First-principles data

Within r²SCAN+rVV10, HfI4 adsorbed on a full inhibitor layer of acetic acid (bound by AcOH + OH* → C2H3O2* + H2O; 3.4 per nm²), less one molecule per cell, on amorphous SiO2 with 4.1 OH per nm² (1.45 nm² cell) (remark: one patch of a glass that a learned potential made; the slab has a lower form) is found to have a shortest distance from the molecule's Hf to an inhibitor's O of 2.19 Å, a precursor Hf height above the top non-hydrogen atom of the undisturbed layer of 0.0 Å and a q_Bader of the adsorbed molecule of -0.02 e.
Within r²SCAN+rVV10, tetrakis(dimethylamido)hafnium adsorbed on a full inhibitor layer of acetylacetone (enol) (bound by Hacac + OH* → C5H7O2* + H2O; 4.1 per nm²), less one molecule per cell, on a-MoO3 with 4.1 OH/nm² (Mo native oxide model) (1.46 nm² cell) (remark: one patch of a glass that a learned potential made; the inhibitor has turned some surface atoms into loose molecules, and may etch) is found to have a shortest distance from the molecule's Hf to an inhibitor's O of 2.23 Å, a minimum interatomic distance between N of the adsorbed molecule and Mo of the substrate surface of 2.17 Å, a minimum interatomic distance between Hf of the adsorbed molecule and O of the substrate surface of 2.20 Å, a precursor Hf height above the top non-hydrogen atom of the undisturbed layer of 0.4 Å and a q_Bader of the adsorbed molecule of 0.38 e.
Within r²SCAN+rVV10, tetrakis(dimethylamido)hafnium adsorbed on a full inhibitor layer of acetylacetone (enol) (bound by Hacac + OH* → C5H7O2* + H2O; 2.0 per nm²) on amorphous TiO2 with 4.1 OH/nm² (1.46 nm² cell) (remark: one patch of a glass that a learned potential made) is found to have a shortest distance from the molecule's Hf to an inhibitor's O of 2.46 Å, a minimum interatomic distance between N of the adsorbed molecule and Ti of the substrate surface of 2.26 Å, a minimum interatomic distance between Hf of the adsorbed molecule and O of the substrate surface of 2.25 Å, a precursor Hf height above the top non-hydrogen atom of the undisturbed layer of -0.6 Å and a q_Bader of the adsorbed molecule of 0.20 e.
Tetrakis(dimethylamido)hafnium adsorbed on a full inhibitor layer of acetylacetone (enol) (bound by Hacac + NH2* → C5H7O2* + NH3; 3.4 per nm²) on amorphous Si3N4 with 4.3 NH2 and 4.3 NH per nm² (1.16 nm² cell) was studied in r²SCAN+rVV10 (remark: one patch of a glass that a learned potential made; the slab has a lower form), where its shortest distance from the molecule's Hf to an inhibitor's O equals 2.34 Å, its precursor Hf height above the top non-hydrogen atom of the undisturbed layer equals 2.3 Å and its q_Bader of the adsorbed molecule equals -0.01 e.
Tetrakis(dimethylamido)hafnium adsorbed on a full inhibitor layer of acetic acid (bound by AcOH + OH* → C2H3O2* + H2O; 5.6 per nm²) on Cu2O(100) with 5.6 bridging OH per 100 Å² (model for the native oxide on copper) (1.43 nm² cell) was studied in r²SCAN+rVV10, where its shortest distance from the molecule's Hf to an inhibitor's O equals 2.42 Å, its precursor Hf height above the top non-hydrogen atom of the undisturbed layer equals 1.7 Å and its q_Bader of the adsorbed molecule equals 0.05 e.
Within r²SCAN+rVV10, tetrakis(dimethylamido)hafnium adsorbed on a full inhibitor layer of methanesulfonic acid (bound by MeSO3H → CH3SO3* + ½ H2; 5.7 per nm²), less one molecule per cell, on bare Ru(0001) (1.57 nm² cell) (remark: the inhibitors move aside, over an unknown barrier) is found to have a shortest distance from the molecule's Hf to an inhibitor's O of 2.31 Å, a precursor Hf height above the top non-hydrogen atom of the undisturbed layer of 2.0 Å and a q_Bader of the adsorbed molecule of 0.02 e.